| Crystal | Case | Theory | Remark | Result |
|---|---|---|---|---|
| bilayer of GaSe-type GaInSe2 (Se-Ga-In-Se from the bottom) on ZrSe2 midway between AbC AccA and AbC BaaB stacking | anion positions in capital letters, lowest plane first, strained to remove the lattice mismatch | optB86b-vdW | not checked against measurements; sensitive to the choice of valence shells | energy relative to AbC AccA stacking 21.92 meV per unit cell; interlayer spacing d (between the facing atomic planes) 3.219 angstrom |
| antiparallel bilayer of GaSe-type AlS on HfS2 in AbC CbbC stacking | anion positions in capital letters, lowest plane first, strained to remove the lattice mismatch | optB86b-vdW | not checked against measurements | energy relative to AbC AccA stacking 66.05 meV per unit cell; interlayer spacing d (between the facing atomic planes) 3.592 angstrom; electrostatic potential difference (vacuum above minus vacuum below) 147.0 mV |
| antiparallel bilayer of GaSe-type InS on ZrSe2 in AbC CbbC stacking | anion positions in capital letters, lowest plane first, strained to remove the lattice mismatch | optB86b-vdW | not checked against measurements; sensitive to the choice of valence shells | energy relative to AbC AccA stacking 80.89 meV per unit cell; interlayer spacing d (between the facing atomic planes) 3.601 angstrom |